DFT results

r2SCAN run on PdAgO2 (Pmmm), +2% biaxial strain in the (001) plane finished: longest Pd–neighbour distance in the first coordination sphere = 2.015 Å, ε⊥ (normal to the (001) plane) = -1.854 %